Q: What does PBEsol give for CaPt4Ag (F-43m)?
A: The ΔE_f is -0.5 eV atom⁻¹.